With hybrid DFT (HSE06), we obtain for Y2ZrN3 (space group P-3m1) a lowest optical phonon at the zone centre (negative if imaginary) of 134.2 cm⁻¹.